AlSc<sub>5</sub>N<sub>6</sub> [C2/m, monoclinic], +1% [100] uniaxial strain, lateral dimensions fixed; PBE; strain energy 1.303 meV per atom; uniaxial stress (+ tensile, − compressive) 3.879 GPa
CuGaS2 [P3m1], -1% biaxial strain in the (0001) plane; PET-OMat-S (machine-learned potential); strain energy 1.734 meV per atom; mean biaxial stress (tension positive) -1.442 GPa
ordered Hf<sub>0.25</sub>Ti<sub>0.75</sub>O<sub>2</sub> [C222, orthorhombic], -3% equibiaxial strain in (100); GFN1-xTB (tight binding); strain energy 12.07 meV per atom; mean biaxial stress (tension positive) -6.175 GPa
ZrHf<sub>3</sub>S<sub>6</sub>Se<sub>2</sub> [Pm, monoclinic], +1.5% equibiaxial strain in (001); PET-MAD-S 1.6+D3(BJ) (machine-learned potential); strain energy 4.776 meV per atom; mean biaxial stress (tension positive) 2.161 GPa
ordered MoS<sub>1.5</sub>Se<sub>0.5</sub> [R3m, rhombohedral], -3% equibiaxial strain in (0001); MACE-MPA-0+D3(BJ) (machine-learned potential); strain energy 36.55 meV per atom; mean biaxial stress (tension positive) -11.33 GPa
AlScCu<sub>2</sub>O<sub>4</sub> [P-6m2, hexagonal], -1.5% equibiaxial strain in (11-20); PBEsol; strain energy 6.497 meV per atom; mean biaxial stress (tension positive) -6.017 GPa
In<sub>4</sub>O<sub>4</sub>SSe [Pmmm, orthorhombic], +1% equibiaxial strain in (001); PET-MAD-S 1.6 (machine-learned potential); strain energy 2.326 meV per atom; mean biaxial stress (tension positive) 2.131 GPa
ZnN<sub>2</sub>O<sub>6</sub> [Pa-3, cubic], -4.5% biaxial (110) strain at constant perpendicular cell length; SevenNet-0 (machine-learned potential); strain energy 16.13 meV per atom; mean biaxial stress (tension positive) -5.126 GPa
SnHfS<sub>2</sub>Se<sub>2</sub> [P3m1, trigonal], +3% equibiaxial strain in (0001); PET-OMat-S+D3(BJ) (machine-learned potential); strain energy 18.24 meV per atom; mean biaxial stress (tension positive) 3.886 GPa
PbTi<sub>2</sub>C MAX phase, -0.75% equibiaxial strain in (0001); PET-OMAD-S (machine-learned potential); strain energy 1.584 meV per atom; mean biaxial stress (tension positive) -2.220 GPa
TiHfSr<sub>2</sub>O<sub>6</sub> [P4/mmm, tetragonal], -1.5% equibiaxial strain in (100); CHGNet 0.3.0 (machine-learned potential); strain energy 5.725 meV per atom; mean biaxial stress (tension positive) -4.601 GPa
layered hexagonal AlN [P63/mmc], -1.5% biaxial strain in the (10-10) plane; SevenNet-l3i5 (machine-learned potential); strain energy 3.830 meV per atom; mean biaxial stress (tension positive) -4.223 GPa